Computed values

Q: What does revTPSS give for tetragonal CaCdSn₂ in No. 123 (-1.2% biaxial strain in the (001) plane)?
A: The density of states within about 0.2 eV of the Fermi level is 0.399 states/eV per atom, the energy relative to the unstrained cell is 2.585 meV/atom and the mean in-plane stress, positive in tension is -1.052 GPa.

Task: estimate the DFT (PBE) result for Cd4S3Se in Cm.
Answer: shortest distance from Se to its first shell of neighbours 2.651 Å and longest distance from Se to its first shell of neighbours 2.670 Å

Q: What does DFT (PBEsol) give for GaAl2P3 in P3m1 (on the lattice of GaAl2As3)?
A: The theoretical band gap is 1.39 eV.

Task: estimate the PET-MAD-S 1.6+D3(BJ) (machine-learned potential) result for BaZnPF in P4/nmm.
Answer: elastic constant C44 40.93 GPa, Poisson's ratio (Hill average) 0.252, longitudinal speed of sound in a polycrystal 4.497 km/s, transverse speed of sound in a polycrystal 2.589 km/s and elastic Debye temperature 315.6 K

Task: estimate the DFT (PBE) result for a sheet of ScSbTe3.
Answer: ionization energy 5.29 eV

Task: estimate the hybrid DFT (HSE06) result for a sheet of ordered CrICl₀.₅Br₁.₅.
Answer: magnetic moment 0.75 μB per atom

Q: What does DFT (LDA) give for B1 ScN (+2.4% uniaxial strain along [110])?
A: The density of states within about 0.2 eV of the Fermi level is 0.036 states/eV per atom, the energy relative to the unstrained cell is 7.628 meV/atom and the uniaxial stress, positive in tension is 9.464 GPa.

Task: estimate the rigid-ion Morse (force field) result for rhombohedral BaTiO₃ (-1.6% biaxial strain in the (10-10) plane) (remark: doubtful).
Answer: energy relative to the unstrained cell 6.991 meV/atom and mean in-plane stress, positive in tension -5.587 GPa

Q: What does PBE+D3(BJ) give for trigonal VPtS₂Se₂ in No. 164 (-1.6% biaxial strain in the (0001) plane)?
A: The theoretical band gap is 0.00 eV.

Q: What does optB88-vdW give for trigonal ordered Cd₀.₅Hg₀.₅S₀.₅Te₀.₅ in No. 156 (remark: doubtful: it includes the strain energy of another functional's geometry)?
A: The formation energy is -0.28 eV per atom.

As measured, unstrained SnO (P4/nmm) has a smallest direct gap of 2.27 eV.
Q: What does HSE03 give for orthorhombic SnO in No. 31 (-3% biaxial strain in the (010) plane, other dimensions held)?
A: The theoretical smallest direct gap is 2.275 eV.

Task: estimate the HSE06@PBE result for CdZnTe2 in P3m1 (+1.5% biaxial strain in the (0001) plane, other dimensions held).
Answer: theoretical band gap 1.27 eV

Task: estimate the DFT (PBE) result for tetragonal TiVO₄ in No. 119 (+1.2% biaxial strain in the (001) plane).
Answer: strain normal to the (001) plane -1.795 %

Task: estimate the DFT (PBEsol) result for tetragonal ZrSiS in No. 129 (-1.2% biaxial strain in the (001) plane).
Answer: energy relative to the unstrained cell 5.071 meV/atom and mean in-plane stress, positive in tension -3.864 GPa

Task: estimate the DFT (PBEsol) result for rhombohedral ordered InP₀.₅Sb₀.₅ in No. 160.
Answer: formation energy -0.08 eV per atom

Q: What does DFT (LDA) give for orthorhombic Sc₃B₅N₈ in No. 25 (remark: doubtful: it includes the strain energy of another functional's geometry)?
A: The formation energy is -1.06 eV per atom.